First-principles data

- Sn2Si5Ge7 [Imm2], neutral Si antisite on the Sn site, 28-atom cell: DFT (PBEsol) theoretical largest gap near EF 0.263 eV, theoretical occupied-unoccupied gap 0.263 eV
- cubic aluminum antimonide, neutral Cu interstitial defect, 32-atom cell: PBE+D3(BJ) (remark: doubtful) theoretical largest gap near EF 0.322 eV; vs expt.: undoped AlSb (sphalerite, F-43m): band gap = 1.58 eV (300 K, indirect)
- α-cristobalite SiO2 [P41212], neutral O vacancy, 24-atom cell: PBE0@PBE theoretical largest gap near EF 7.875 eV, theoretical occupied-unoccupied gap 7.875 eV; vs expt.: undoped SiO2 (amorphous): band gap = 8.9 eV (approximate)
- ordered Ga0.25Sc0.75N [P4/mmm]: DFT (PBE) theoretical largest gap near EF 0.283 eV, theoretical occupied-unoccupied gap 0.283 eV
- Sr2HfSnO6 [C2/m], Al substituting for Sn, 1 in 4: DFT (r2SCAN) theoretical largest gap near EF 4.971 eV, theoretical occupied-unoccupied gap 0.000 eV
- SnGeO2 [P4/nmm], neutral Ge-on-Sn antisite, 32-atom cell: hybrid DFT (HSE06) theoretical largest gap near EF 1.629 eV, theoretical occupied-unoccupied gap 1.629 eV
- Ge2SiN4 [Imma], Ga substituting for Si, 1 in 4: DFT (PBEsol) theoretical largest gap near EF 1.958 eV, theoretical occupied-unoccupied gap 0.000 eV
- ordered WS0.5Se1.5 [P3m1], neutral S monovacancy, 24-atom cell: hybrid DFT (HSE06) theoretical largest gap near EF 0.891 eV, theoretical occupied-unoccupied gap 0.891 eV
- Ga3PAs2 [P3m1], neutral Ga monovacancy (site 6 of 6), 36-atom cell: MS2 theoretical largest gap near EF 0.365 eV, theoretical occupied-unoccupied gap 0.000 eV
- corundum-type gallium oxide, Pb substituting for Ga, 1 in 16: DFT (PBE) theoretical largest gap near EF 1.437 eV, theoretical occupied-unoccupied gap 0.000 eV; vs expt.: undoped Ga2O3 (α, corundum, R-3c): band gap = 5.1 eV
- MgZnSe2 [P63mc]: hybrid DFT (HSE06) theoretical largest gap near EF 2.617 eV, theoretical occupied-unoccupied gap 2.617 eV
- HfZr2TiO8 [I-4]: r2SCANh theoretical largest gap near EF 4.784 eV, theoretical occupied-unoccupied gap 4.784 eV
- Si2P2O [Cmc21], neutral Cu interstitial defect, 30-atom cell: mBJ theoretical largest gap near EF 1.594 eV, theoretical occupied-unoccupied gap 0.000 eV
- zinc-blende indium nitride, neutral N monovacancy, 32-atom cell: vdW-DF-cx theoretical largest gap near EF 1.015 eV, theoretical occupied-unoccupied gap 0.000 eV; vs expt.: undoped InN (zincblende, F-43m): band gap = 0.61 eV (direct)
- Ti4N4SO [Cm], C substituting for N (site 1 of 2), 1 in 12: DFT (PBE) theoretical largest gap near EF 0.996 eV, theoretical occupied-unoccupied gap 0.492 eV
- Bi2Sb2Se3Te3 [Cm]: hybrid DFT (HSE06) theoretical largest gap near EF 0.543 eV, theoretical occupied-unoccupied gap 0.543 eV